Simulation summary

When Ti3ZnN [Cmcm, #63] is calculated with HISS, the N(E) within ~0.4 eV of EF is 0.435 states/eV per atom.